wurtzite AlN, complex of a substitutional lithium impurity at the aluminum site and a substitutional scandium impurity at the aluminum site, charge 0, spin 1, about Cs symmetry, nucleus: Al with 4 N at 1.87 to 1.89 Å, 1.89 Å from the atom with the most spin, mean of 2 alike
functional: HSE
remark: the isotropic part lacks core polarization
principal ²⁷Al hyperfine coupling of smallest magnitude: -11.8 MHz
principal ²⁷Al hyperfine coupling of second-largest magnitude: -13.4 MHz
largest-magnitude principal value of the ²⁷Al hyperfine tensor: -13.7 MHz